Calculated properties

[GGA-PBEsol] Ti2Os3RuSi2 in Pn-3m: mixing energy relative to TiRu2Si and TiOs2Si in the Fm-3m structure = 0.672 meV per atom